Calculated properties

Crystal & Space group & Theory & Maximum first-shell B–neighbour separation r$_{max}$ [Å] \\
\hline
Pd2NiB3 & Cmcm & GGA-PBEsol & 1.819 \\